InBPSb (No. 160) was studied in DFT (PBEsol), where its frequency of the lowest Γ-point optical mode (negative values denote imaginary frequencies) equals 27.37 cm-1.